Computed values

Formula  Symmetry  Theory  net magnetic moment μ [μB per atom]
Al₈Cu₄Lu  I4/mmm  r2SCAN  0.00
YLi₃I₆  P31m  r2SCAN+rVV10  0.00
PbLiBr₃  Cmcm  r2SCAN  0.00
ZrHfO₄  P4̄m2  r2SCAN  0.00
BiYF₆  Pmn2₁  r2SCAN  0.00
Pb₂TlO₂Br₃  C2/m  optB86b-vdW  0.00
PdSr  Pm3̄m  PBE  0.00
RbNbO(SO4)2  Pnma  r2SCAN  0.00
Sn₂Cu₂La  P4/nmm  r2SCAN  0.00
U₂HgO₇  C2/m  r2SCAN+rVV10  0.00
thortveitite-type Cd₂As₂O₇  C2/m  r2SCAN  0.00
BiSrAsO₆  P312  r2SCAN  0.00
Ca₃B₂O₆  R3̄c  r2SCAN  0.00
ZrTeSe  P2₁/m  optB86b-vdW  0.00
RhTeCl  Pmmn  vdW-DF-cx  0.00
ThP  Fm3̄m  PBE  0.00